| crystal | space group | case | theory | remark | result |
|---|---|---|---|---|---|
| bridged organosilica glass (SiCOH) with 25% CH2 and 75% O bridges (simulated as Si32C16O48H32) | - | reaction Si-C + HF → Si-F + H-C of one molecule with one Si-C bond, reactant state with the molecule at one bond selected as typical: 1.85 Å long, 2 O and 2 C on the attacked Si, 2 H and 2 Si on the outgoing C, whose other bonds lie at 105°, 109° and 118° to it | r2SCAN+rVV10 | the glass is a bond-switching model | net Bader charge of the silicon atom under attack 3.04 e; partial charge (Bader) on the leaving C -1.43 e; Bader charge on the F atom of the molecule -0.80 e; q_Bader(transferred H) 0.75 e |
| the gas-phase dissociative ionization e⁻ + Ga(EtCp) → Ga⁺ + EtCp + 2 e⁻ | - | - | CCSD(T)//ωB97X-D3(BJ) | not checked against measurements | thermodynamic threshold energy at 0 K 9.58 eV |
| W(110) (clean surface) | - | reaction [C5H7O2]* + Ru(tmm)(CO)3 → [C5H7O2]Ru(tmm)(CO)2* + CO (Ru(tmm)(CO)3 = tricarbonyl(trimethylenemethane)ruthenium) at a full inhibitor layer of acetylacetone (enol) (bound by Hacac → C5H7O2* + ½ H2; 2.7 per nm²), cell footprint 1.48 nm² | optB88-vdW//r2SCAN+rVV10 | not checked against measurements | ΔE_rxn (separated reactants → adsorbed products) 0.73 eV; energy of the separated products relative to the separated reactants 2.22 eV |
| InGaZnO4 in a low-density amorphous state at 5.53 g/cm³ | - | O atom (bonded to 1 In, 1 Ga and 1 Zn; 3.19 Å from the defect) at an O vacancy holding one H (charge +1; as H on metal; the missing O was bonded to 1 Ga and 3 Zn; nearest metals Ga at 1.9 Å, Zn at 2.1 Å, Zn at 2.7 Å, Zn at 3.3 Å and Zn at 3.4 Å) | r2SCAN meta-GGA | not checked against measurements; a learned potential made the glass; without the cell's charged background, about 0.2 eV higher per unit of positive charge; with the core hole its sign may differ | initial-state ΔBE(O 1s) vs. the O mean in the defect-free film 0.26 eV; initial-state O 1s core-level binding energy shift relative to the same atom in the defect-free structure 0.10 eV |
| α-quartz silica | - | carbon–hydrogen defect pair (C_O–H_i), ground-state structure at each charge state q | r2SCAN meta-GGA | not checked against measurements | lowest principal value of the elastic dipole tensor for q = -1, E_F = E_VBM (positive = expansive) 0.0 eV; middle eigenvalue of the elastic dipole tensor, charge state -1, E_F at the valence band maximum (positive for lattice expansion) 1.7 eV; largest principal value of the elastic dipole tensor in charge state -1 with the Fermi level at the VBM (positive for lattice expansion) 7.7 eV |
| gaseous RuCl4 | - | name: ruthenium tetrachloride | ωB97M-V//ωB97X-D3(BJ) | a ground state's spin is unsure | ΔE for cation relaxation from the neutral equilibrium structure -0.08 eV; anion relaxation energy (E_relaxed − E_neutral geometry) -1.21 eV |
| asymmetric 51.7° grain boundary (6 -8 5)/(2 0 -1) (Σ25) in fluorite NiSi2 | - | - | PBEsol + Landauer transport | the same calculation in r2SCAN missed its lab check on pure metals' clean boundaries | resistance–area product (RA) 2.59 fΩ m²; average electron reflection coefficient, incident from the (6 -8 5) grain 61.5 %; average electron reflection coefficient, incident from the (2 0 -1) grain 59.2 %; conductance per area from the Landauer formula 0.2331 ×10¹⁵ S/m² |
| HZO | Pc | gallium at the hafnium position (GaHf), polar orthorhombic phase, Hf and Zr in alternate (001) planes, charge -1, atom: Hf with 7 O at 2.03 to 2.28 Å, 3.7 Å from the defect | HSE06 ΔSCF on r2SCAN geometries | such values missed their lab check, which had only other elements; the frozen core may make Hf's shifts 10 to 20% too large | change in hafnium 4f binding energy from its perfect-crystal value -0.37 eV |
| monoclinic ZrO2 | P21/c | vacancy of O next to a vacancy of Zr, charge -3, spin 1/2, on the O site with 3 Zr at a mean 2.09 Å, about C1 symmetry, nucleus: O with 4 Zr at 2.13 to 2.31 Å, 5.55 Å from the atom with the most spin | HSE06 hybrid DFT | - | isotropic hyperfine parameter a for ¹⁷O -4.72 MHz; axial component of the ¹⁷O hyperfine tensor, (A∥ − A_iso)/2 -0.88 MHz; C_Q(¹⁷O) -0.84 MHz; nuclear quadrupole coupling asymmetry η 0.82; ∫(ρ↑ − ρ↓) dV over the atom's Voronoi cell 0.007 electrons; N_s↑ − N_s↓ in the atom's PAW sphere 0.001 electrons |
| aqueous conversion of [Cu(CH3S)(H2O)2] (distorted T-shaped, singlet, ligand bound by 1 thiol S) to [Cu(CH3S)(H2O)] (linear, singlet, ligand bound by 1 thiol S) | - | balanced by liquid water; ligand, in any protonation state: methanethiolate | PBE0-D3(BJ)/SMD//B3LYP-D4 with no outer waters | not checked against measurements | standard-state Gibbs free energy change (25 °C) -8.6 kJ mol⁻¹ |
| bare NiAl(110) | - | surface Al atom (bonded to 6 Ni and 3 Al, and to Cl and Mo of the adsorbate; 0.1 Å above the adsorbate-free surface's top heavy atom) beside reacted MoOCl4 (split into Cl3MoO (on Al and Ni) and Cl (on Al and Ni)), coverage 1.08 per nm² | RPBE ΔSCF on r2SCAN+rVV10 geometries | its lab check passed, but had no case like this; other products may be lower | Al 2p3/2 chemical shift referenced to the substrate's own Al 2p3/2 line 0.48 eV |
| gas-phase dissociative ionization e⁻ + TiCl(OMe) → TiCl⁺ + OCH3 + 2 e⁻ | - | - | PBE0-D3(BJ)//ωB97X-D3(BJ) | not checked against measurements | thermodynamic threshold energy at 0 K 11.69 eV |
| gas-phase dissociative ionization e⁻ + TiCp(OH)3 → TiCp(OH)2⁺ + OH + 2 e⁻ | - | - | B2GP-PLYP-D3(BJ)//ωB97X-D3(BJ) | not checked against measurements | thermodynamic threshold energy at 0 K 10.69 eV |
| O-site Cl dopant in amorphous InGaZnO (In/Ga/Zn = 1/3/2) | - | original local environment of the O site: 1 Ga at 1.79 Å, 2 Zn at 1.94 and 2.10 Å, 1 In at 2.41 Å | HISS | a learned potential made the glass; not checked against measurements; one site in one model; the ion has left its site, so it's more like an interstitial near a neutral vacancy | transition level (1+/1−) below E_c 0.55 eV |
| copper | Fm-3m | suspended (110)-oriented film, 0.25 nm in thickness,, 2-atomic-layer-thick film | PBEsol on rescaled r2SCAN geometries | this method missed its lab check on elements' work functions | workfunction ϕ 4.44 eV |
| intact Hf–O bond near the amorphous HfO2/amorphous InGaZn4O7 interface | - | 1.7 Å into the amorphous HfO2 from interface 2, total charge 0, reaction: among the atoms of Hf-O + HF, a step that breaks In-F, Zn-F, Hf-O, Hf-O and O-H and forms Zn-O, O-H, Hf-F and Hf-F | r2SCAN meta-GGA | one path at one site in one model; a more direct path may be much lower; may include a change elsewhere in the stack; not checked against measurements | transition-state energy, E_TS, with the bare neutral site and HF in the gas phase as the energy zero 1.32 eV |